Simulation summary

Task: estimate the B2GP-PLYP-D3(BJ)//ωB97X-D3(BJ) result for the gas-phase dissociative ionization e⁻ + InH3(py) → InH2(py) + H⁺ + 2 e⁻ (py: pyridine) (remark: not checked against measurements).
Answer: thermodynamic threshold (T = 0 K) 16.65 eV